Simulation summary

We ran r2SCAN+rVV10 on the band of the rock of CH3 bonded to O (6 modes per cell) at the reacting site before the step O-Hf(OMe)3* + H2O → O-Hf(OH)(OMe)2* + MeOH (earlier: Hf(OMe)4 monomer binds at O-H and loses OMe as MeOH) on hydroxylated (101) face of α-cristobalite SiO2 with 4.9 OH nm⁻² present as single silanols (1.6 nm² cell) (remark: such values missed their lab check in r2SCAN+rVV10) and found that its lowest harmonic frequency in the band is 1172 cm⁻¹, its max. harmonic freq. in the band is 1185 cm⁻¹, its harmonic IR band position for out-of-plane polarization is 1184 cm⁻¹ and its harmonic vibrational wavenumber for polarisation in the surface plane is 1179 cm⁻¹.